DFT results

r²SCAN run on Mn substituting for Al at the metastable form of the Σ5 (310)[001] symmetric tilt grain boundary in θ-CuAl2, substituting for Al 1.2 Å from the boundary plane, one solute atom per 0.91 nm² (remark: not checked against measurements) finished: impurity segregation energy with respect to a substitutional lattice site in bulk CuAl2 (negative if bound) = -0.39 eV